compound  symmetry  case  theory  remark  computed band gap [eV]
LaRuCo2  C2/m  -  HSE12  -  0.00
HfGeSe$_4$  I4$_1$/a, tetragonal  +2.4% uniaxial strain along [100]  HSE12s  -  0.00
Zn$_2$CdBe$_2$S$_5$  R3m, rhombohedral  +3% biaxial strain in the (11-20) plane, other dimensions held  PBEsol  -  1.76
BSe  R$\bar{3}$m, rhombohedral  on the lattice of BS  HSE06+D3(BJ)  doubtful: a control may not isolate what it is meant to, or may not be quite as described  2.75
Al$_2$GaInP$_4$  Amm2, orthorhombic  +1% biaxial strain in the (001) plane  HSEsol  -  2.09
Al$_7$ScN$_8$  P3m1, trigonal  -  PBEsol  -  3.00
CuPtMo$_6$  Pm$\bar{3}$, cubic  -  PBEsol  -  0.00
RhMn$_2$Ge  P4/mmm, tetragonal  -  HSE06  -  0.00
Pd$_4$Y$_3$LaO$_{10}$  Pm, monoclinic  -  HSE06  -  2.92
PbIn$_2$CaI$_5$Br  P1, triclinic  -  DD-r2SCANH  -  3.93
SnHfO  P3m1, trigonal  -  PBEsol  -  0.00
CrCdAlF6  P312  on the lattice of CrCdInF6  DD-RSH-CAM  -  6.20
MgCaLi$_2$Br$_4$Cl$_2$  P1, triclinic  +1% uniaxial strain along [010]  M11  -  10.64
MoZr$_2$HfN$_4$  I4/mmm, tetragonal  -  r2SCAN  -  0.00
Mg$_3$Cd$_3$Se$_5$Te  P3m1, trigonal  -  CAM-B3LYP  -  4.39
InPtZr  P6$_3$/mmc, hexagonal  -  HSE06  -  0.00